{"formula": "Ga1 O3 Si1", "sg": "P-31m", "case": "+1.5% shear strain between [1-100] and [0001]", "xc": "PBEsol", "effective mass of electrons [m_0]": 0.39}
{"formula": "Cd2 K2 Sr1 Te4", "sg": "C2/m", "case": "-2.4% biaxial strain in the (010) plane, other dimensions held", "xc": "r2SCAN", "effective mass of electrons [m_0]": 0.25}
{"formula": "ytterbium orthotantalate (YbTaO4)", "sg": "I41/amd", "xc": "r2SCAN", "effective mass of electrons [m_0]": 0.59}
{"formula": "Co1 Cs1 H6 Zn1", "sg": "P312", "case": "at 3 GPa", "xc": "optB86b-vdW", "effective mass of electrons [m_0]": 0.87}
{"formula": "In2 O6 Sn1 Zn1", "sg": "R3", "xc": "PBEsol", "effective mass of electrons [m_0]": 0.17}
{"formula": "thiourea (CH4N2S)", "sg": "Pnma", "case": "at 4 GPa", "xc": "HSE06+D3", "effective mass of electrons [m_0]": 1.23}
{"formula": "Ag1 Hg1 I1 S1", "sg": "Pmma", "case": "+2.4% biaxial strain in the (001) plane, other dimensions held", "xc": "HSE06", "effective mass of electrons [m_0]": 0.26}
{"formula": "Al1 P1 S1 Sn1", "sg": "P3m1", "xc": "LDA (VWN)", "remark": "doubtful", "effective mass of electrons [m_0]": 0.40}
{"formula": "CH3F", "sg": "P21/c", "case": "at 2 GPa", "xc": "LDA", "remark": "doubtful: the cells may differ in a second way, such as a distortion that only some of them made, so their differences needn't come from the stated change", "effective mass of electrons [m_0]": 1.02}
{"formula": "C16H4F10N4", "sg": "P-1", "case": "at 1 GPa", "xc": "r2SCAN+rVV10", "effective mass of electrons [m_0]": 2.62}
{"formula": "Na2 Sb1 Sc1 Se4", "sg": "P2/m", "xc": "rMS-RPBEl", "remark": "doubtful", "effective mass of electrons [m_0]": 0.34}
{"formula": "CdScPS", "sg": "R3m", "xc": "LDA", "effective mass of electrons [m_0]": 0.24}